Within PBE0-D3(BJ), the gas-phase reaction ZnCl2 + HF → ZnFCl + HCl is found to have a transition-state imaginary wavenumber (magnitude) of 167 cm⁻¹, a F-H distance of the breaking bond at the TS of 1.463 Å, a Zn-Cl distance of the breaking bond at the TS of 2.500 Å, a d_TS(Cl-H), forming bond of 1.376 Å and a d_TS(Zn-F), forming bond of 1.828 Å. Within PBE0-D3(BJ), the gas-phase reaction Rh(allyl)(chd) + NH3 → Rh(NH2)(chd) + propene (chd: 1,3-cyclohexadiene) is found to have a transition-state imaginary wavenumber (magnitude) of 1073 cm⁻¹, a N-H distance of the breaking bond at the TS of 1.433 Å, a Rh-C distance of the breaking bond at the TS of 3.485 Å, a d_TS(C-H), forming bond of 1.288 Å and a d_TS(Rh-N), forming bond of 2.040 Å. Within PBE0-D3(BJ), the gas-phase reaction Al(N(CH3)2)2Cp → AlH(N(CH3)2)Cp + CH3NCH2 is found to have a TS imaginary mode frequency (absolute value) of 470 cm⁻¹, a length of the breaking C-H bond in the transition state of 1.847 Å, a length of the breaking Al-N bond in the transition state of 1.99 Å and a d_TS(Al-H), forming bond of 1.706 Å. Within PBE0-D3(BJ), the gas-phase reaction Si2Cl6 + NH3 → SiCl3(NH2) + SiHCl3 is found to have a transition-state imaginary wavenumber (magnitude) of 252 cm⁻¹, a N-H distance of the breaking bond at the TS of 1.079 Å, a R(Si-Si) at the transition state, bond breaking of 3.225 Å, a d_TS(Si-H), forming bond of 2.186 Å and a d_TS(Si-N), forming bond of 1.845 Å.